Simulation summary

| Formula | Space group | Case | Functional | Result |
|---|---|---|---|---|
| tetragonal ordered HfNbSi₂SbTe₀.₅S₀.₅ | P4mm | - | r2SCAN | atomic volume 19 Å^3/atom |
| tetragonal Li₂Mg₃F₈ | P4₃2₁2 | (100) slab | r2SCAN+rVV10 | E_surf 0.4 J m-2 |
| Ta3Ga7Al2 | C2/m | (100) surface | RPBE | DFT (RPBE) adsorption energy for C* 2.70 eV |
| Nb3Ni2Si | Imma | (123) surface, no spin | r2SCAN | E_surf 2.5 J m-2 |